Computed values

According to r2SCAN+rVV10, the band of the Si-O stretch of O bonded to Ge and Si (mixed with the bend of OH bonded to Ge; Ge-O stretch of O bonded to Ge and Si; 2 modes per cell) at the reacting site before the step Ge-O-H* + Hf(NMe2)4 → Ge-O-Hf(NMe2)3* + HNMe2 (earlier: GeCl4 binds at O-H and loses Cl as HCl, then H2O replaces the grafted group's Cl with OH, releasing HCl (three times)) on Q³ α-cristobalite SiO2(101) surface (4.9 SiOH nm⁻²) (computational cell 1.6 nm² in area) (remark: such values missed their lab check in r2SCAN+rVV10) has a harmonic wavenumber (intensity-weighted mean) of 1123 cm-1 and a harmonic wavenumber with D in place of H of 987 cm-1.